Crystal, Symmetry, Method, Orbital-resolved DOS at E_F for Y 4d (eV⁻¹ per Y atom), Orbital-resolved DOS at E_F for Ni 3d (eV⁻¹ per Ni atom), Orbital-resolved DOS at E_F for Ir 5d (eV⁻¹ per Ir atom)
Y₃Ni₃Ir, "Cmcm, no. 63", r²SCAN, 0.63, 0.42, 0.51